Calculated properties

Crystal; Space group; Case; Theory; Remark; Result; experiment
ZrNbV4; F-43m; on the lattice of TaNbV4; r2SCAN; -; "mean distance to the nearest neighbour 2.657 Å; mean distance from the Zr site to its 16 nearest neighbours 2.981 Å"; -
orthorhombic WAlSeS3; Amm2; -; SevenNet-l3i5 (machine-learned potential); -; formation energy -0.45 eV per atom; -
rhombohedral YScAl2N4; R3m; -; PBEsol; without LO-TO splitting; highest zone-center phonon frequency 704 cm⁻¹; -
orthorhombic ScMo5; Cmmm; -; PBEsol; -; bulk modulus 219 GPa; -
orthorhombic TlPO4; Cmcm; -; HSE06; -; theoretical band gap 2.56 eV; -
monoclinic CoAs2; -; -; PBEsol; -; "shear modulus (Hill average) 100.1 GPa; Young's modulus (Hill average) 245.6 GPa; Poisson's ratio (Hill average) 0.227; longitudinal speed of sound in a polycrystal 6.069 km/s; transverse speed of sound in a polycrystal 3.609 km/s; elastic Debye temperature 482.0 K"; -
rhombohedral Mg2Zn3O5; R3m; -; MACE-MPA-0 (machine-learned potential); -; lowest optical phonon at the zone centre (negative if imaginary) 61.82 cm⁻¹; -
rhombohedral Cd3Mg2S3Se2; R3m; -; PBEsol; -; "hole mass (harmonic mean over directions) 0.386 m_e; shear modulus (Hill average) 16.47 GPa; Young's modulus (Hill average) 45.01 GPa; elastic constant C11 84.07 GPa; elastic constant C12 45.23 GPa"; -
ZnAl2O4 spinel; Fd-3m; -2.25% uniaxial strain along [110], other dimensions held; WC; -; "energy relative to the unstrained cell 5.453 meV/atom; uniaxial stress, positive in tension -8.188 GPa"; -
Zn3GaAlS6; R3m; -; r2SCAN+D3(BJ); -; volume 19.1 Å³ per atom; -
Lu4Ir2AgAuC2; I4/mmm; -; r2SCAN; -; volume 18.0 Å³ per atom; -
Cd3Zn3S5Se; P3m1; on the lattice of Mg3Zn3S5Se; r2SCAN+D3(BJ); -; "mean electronic relative permittivity 5.622; long-wavelength refractive index (mean over directions) 2.371"; -
monoclinic MgSnZn2Te4; C2/m; -; HSE06; -; elastic Debye temperature 221.2 K; -
tetragonal TiNb2Ni2Ru; I4/mmm; -; BEEF-vdW; -; volume 14.6 Å³ per atom; -
monoclinic ScGaAl2N4; Pm; (100) biaxial strain, ε = -0.5%; LDA; -; theoretical band gap 3.02 eV; -
trigonal AgIn2SnBi; P3m1; -; rVV10; -; density of states within about 0.2 eV of the Fermi level 0.512 states/eV per atom; -
triclinic Mg2Cd2SeS3; P1; -; PBEsol; without LO-TO splitting; highest zone-center phonon frequency 353 cm⁻¹; -
monoclinic MnPt2Ni2; C2/m; -; OFR2; -; theoretical band gap 0.00 eV; -
tetragonal Hg5S2Te3; I-4m2; -; PBEsol; -; theoretical band gap 0.00 eV; -
AlB2-type BaGa2; -; -; MS-B86bl; -; volume 29.0 Å³ per atom; -
Sn2Se3; R-3m; -; LDA; -; "elastic constant C33 51.85 GPa; elastic constant C44 10.10 GPa; Poisson's ratio (Hill average) 0.352"; -
rhombohedral Na3CrH6; R-3; -; HSE06; -; mean electron effective mass 0.70 electron masses; -
orthorhombic Zr3Sn; Pmmn; -; TM; doubtful: it includes the strain energy of another functional's geometry; formation energy -0.46 eV per atom; -
orthorhombic TaZr3CN3; Pmm2; -; HSE03; -; volume 11.7 Å³ per atom; -
RbNaTeBr4Cl2; C2; -; PBEsol; -; volume 36.3 Å³ per atom; -
B2NP; P-4m2; at 4 GPa; GFN1-xTB (tight binding); -; volume 8.7 Å³ per atom; -
monoclinic Si; C2/m; -; r2SCAN; -; "lattice constant a 13.83 Å; lattice constant b 3.848 Å; lattice constant c 6.331 Å; density 2.231 g/cm³; mean distance to the nearest neighbour 2.338 Å; β of the conventional cell 96.78 °"; Si (Fd-3m): density = 2328 kg/m³ (300 K, n-type)
monoclinic ZnSbO2F; P2_1/m; -; HSE06+BSE; -; refractive index at 589 nm with excitons 2.227; -
Pt7Ga; Fm-3m; on the lattice of Rh7Ga; r2SCAN+SOC; doubtful; density of states within about 0.2 eV of the Fermi level 0.917 states/eV per atom; -
tetragonal BaMgTe2; P4/mmm; -; PBEsol; -; volume 35.3 Å³ per atom; -
CaAg3Ga2; Cmmm; -2% biaxial strain in the (001) plane; HSE06; without LO-TO splitting; highest zone-center phonon frequency 239 cm⁻¹; -
rhombohedral Pb3Zn2S2Se3; R3m; lattice fixed to that of Pb3Sn2S2Se3; PET-OMat-S (machine-learned potential); without LO-TO splitting; highest zone-center phonon frequency 229 cm⁻¹; -